Zr2Ru2AsP (space group P-6) by DFT-PBE -> density of states within about 0.4 eV of the Fermi level 0.497 states/eV per atom
Mo6SbS8 (space group R-3), +1.5% biaxial strain in the (0001) plane by DFT-PBEsol -> density of states within about 0.4 eV of the Fermi level 0.418 states/eV per atom, energy relative to the unstrained cell 3.636 meV/atom, mean in-plane stress, positive in tension 2.090 GPa